At the DD-r²SCANH level, a neutral native Cs interstitial in double perovskite Cs2NaFeCl6 (30-atom cell) shows a calculated HOMO-LUMO energy gap ΔEHL of 1.354 eV, a net spin magnetisation per cell of 14 μ_B and a largest local magnetic moment (spin contribution) of 4.278 μ_B.
At the DFT-PBEsol level, Ti4Pd2SiGe3 (space group Amm2) shows a bulk modulus of 157 GPa.
At the DFT-r2SCAN level, Fe at the Ni position in ScNi4Cd (space group #216) (1 in 16) shows a ΔE_sub of 0.44 eV.
At the DFT-r2SCAN level, Cd at the Pt position in Cu3Au-type CrPt3 (1 in 24) shows a near-Fermi-level density of states (DOS, window half-width ≈ 0.4 eV) of 1.037 states/eV per atom, a spin polarisation near the Fermi level of 52.41 %, a net spin magnetisation per cell of 23.66 μ_B and a largest local magnetic moment (spin contribution) of 3.193 μ_B.
At the DSH level, Sn at the Al position in AgAlSiO4 (space group #82) (1 in 5) shows a calculated widest band gap in the vicinity of the Fermi level of 3.189 eV, a calculated HOMO-LUMO energy gap ΔEHL of 1.841 eV, a net spin magnetisation per cell of 1 μ_B and a largest local magnetic moment (spin contribution) of 0.283 μ_B.
According to DFT-HSE06, the (001) surface of ZrBi (space group P213) (11.5 Å film) (remark: doubtful: it includes the strain energy of another functional's geometry) has an E_surf of 1.01 J m-2.
According to DFT-r2SCAN, Bi4O4TeS (space group #65) has a formation energy from the elements of -1.00 eV atom⁻¹.
At the SOGGA level, a neutral O interstitial in TaMo4 (space group I4/mmm) (25-atom cell, Ta-rich) (remark: doubtful: it includes the strain energy of another functional's geometry) shows a defect formation enthalpy ΔHf of -0.95 eV.